At the r2SCAN meta-GGA level, CaBi2O4 (space group C2/c) shows a distance to the next valence band of 0.00 eV.
At the r2SCAN meta-GGA level, BaAgMnSe3 (space group P21/m) shows a states at the Fermi level per eV per atom of its element (Ag 4d) of 0.084, a states at the Fermi level per eV per atom of its element (Ba 5d) of 0.063, a states at the Fermi level per eV per atom of its element (Mn 3d) of 0.21 and a states at the Fermi level per eV per atom of its element (Se 4p) of 0.36.